First-principles data

The reaction Mo(cht)(CO)3 → Mo(cht)(CO)2* + CO* (Mo(cht)(CO)3 = tricarbonyl(cycloheptatriene)molybdenum) on clean Cu(111) (0.88 nm² cell, gas at 10 Pa) was studied in transition-state theory on r2SCAN+rVV10 (remark: this method missed its lab check on sticking probabilities; a higher saddle may lie on the way; the adsorbed molecule has a nearly broken bond), where its lg(A/s⁻¹) for the forward reaction of the adsorbed reactant, T = 250 °C equals 12.7 and its log10 of the surface reaction rate constant relative to the adsorbed state, k in s⁻¹, T = 250 °C equals 9.7.